First-principles data

According to r2SCAN+SOC, neutral Au_Mg in Mg2Pd9Au (P4/mmm) (24-atom supercell, elemental reference states) has a formation energy of 1.47 eV.

According to SG4, neutral V_Ru in Sc4RuIr3 (I4/mmm) (32-atom supercell, elemental reference states) (remark: doubtful: it includes the strain energy of another functional's geometry) has a formation energy of 1.34 eV.

At the PBEsol level, neutral V_Se (site 2 of 2) in Cd6SSe5 (P31m) (36-atom supercell, elemental reference states) shows a formation energy of 2.76 eV.

According to SevenNet-l3i5 (machine-learned potential), neutral V_C (next to 6 Hf) in Hf2Zr2C3O (R-3m) (32-atom supercell, elemental reference states) has a formation energy of 1.45 eV.